Computed values

| compound | system | functional | min. O-Cu interatomic distance, d_min [Å] | q_Bader(O solute) [e] | Voronoi cell volume of the O solute [Å³] |
|---|---|---|---|---|---|
| fcc Cu Σ27 (1 4̄ 1)/(1̄1 4̄ 5) asymmetric grain boundary (θ = 35.4°) with interstitial O | number 1 of 91 candidate sites, most stable first, ranked by a machine-learned force field, solute areal density 1.23 nm⁻² | r2SCAN | 1.98 | -1.10 | 10.0 |